- orthorhombic LiGaS2 (Pna2_1): ensemble Monte Carlo (on r2SCAN's valleys corrected by HSE06) mean velocity of electrons over their first 50 nm at 100 kV/cm 0.97 10⁷ cm/s, drift velocity of electrons at 100 kV/cm 1.01 10⁷ cm/s